* MnFe2Si (space group Fm-3m), +3% biaxial strain in the (001) plane: PBEsol+DMFT largest lasting moment of a d shell in the paramagnet 2.665 μB, largest instantaneous moment of a d shell 3.016 μB
* Ag3PdSc4 (space group P4/mmm): DFT-HSE06 density of states within about 0.2 eV of the Fermi level 0.580 states/eV per atom